We ran r²SCAN on interstitial H in loosely packed, low-density amorphous InGaZnO4 (4.75 g/cm³) (structure 3, 168 atoms per cell) (remark: a learned potential made the glass; the activation energy is too high, to judge by measurements) and found that its minimax barrier for long-range diffusion starting at the lowest-energy site, charge state +1 is 1.62 eV.